First-principles data

At the ωB97X-D3(BJ) level, gaseous GaMe3(SMe2)⁺ (doublet, cation of: (dimethyl sulfide)trimethylgallium) shows a largest angle subtended at Ga by C and S of 107 degrees.